Simulation summary

formula  space group  system  functional  remark  E_f [eV]
InGa₂As₃  P1, #1  neutral gallium self-interstitial (Gaᵢ), 24-site supercell, all Δμ = 0 relative to the elemental phases  PET-OMAD-S (machine-learned potential)  -  1.8
titanium mononitride (TiN)  I4/mmm, #139  neutral titanium vacancy (V_Ti), 32-atom supercell at +3.6% equibiaxial strain parallel to (001), Ti-rich growth conditions  PBE  -  3.5
TaNbTe₄  P6̄m2, #187  neutral tellurium vacancy (V_Te) (next to 3 Ta), 24-site supercell, all Δμ = 0 relative to the elemental phases  LDA  doubtful: it includes the strain energy of another functional's geometry  2.7
TiSiN₂O  Cc, #9  neutral oxygen vacancy (V_O), 30-site supercell, all Δμ = 0 relative to the elemental phases  SevenNet-0+D3(BJ) (machine-learned potential)  -  6.0
WSiC₂  R3m, #160  neutral silicon vacancy (V_Si), 28-site supercell, all Δμ = 0 relative to the elemental phases  PBE  doubtful: it includes the strain energy of another functional's geometry  3.6
VTaC₂  P4/mmm, #123  neutral vanadium vacancy (Vac_V), 32-site supercell, all Δμ = 0 relative to the elemental phases  PBEsol  doubtful: it includes the strain energy of another functional's geometry  4.3
Ga₃AlN₄  Cmm2, #35  neutral gallium on the aluminum site (Ga_Al), biaxially strained by +1% in the (110) plane, supercell of 32 atoms, pure-element chemical potentials  MACE-MPA-0 (machine-learned potential)  -  1.9
HZO (HfZrO₄)  P4̄m2, #115  neutral hafnium on the zirconium site (Hf_Zr), 24-site supercell, all Δμ = 0 relative to the elemental phases  SevenNet-0 (machine-learned potential)  -  -0.6
Cu3PS4  Pmn21  neutral Cu vacancy (site 2 of 2), 32-atom cell, from the pure elements  r²SCAN+rVV10  -  0.5
Ga3Al3P5As  P3m1  neutral P vacancy (site 5 of 5), 36-atom cell, from the pure elements  WC  doubtful: it includes the strain energy of another functional's geometry  3.3
WMoS₂Se₂  P6̄m2, #187  neutral tungsten vacancy (V_W), 24-site supercell, all Δμ = 0 relative to the elemental phases  LDA  doubtful: it includes the strain energy of another functional's geometry  6.5
Bi2Te3  R-3m  neutral Bi interstitial, under -2.25% of biaxial strain in the (0001) plane, 35-atom cell, Bi-rich  PET-OMat-S+D3(BJ) (machine-learned potential)  -  2.1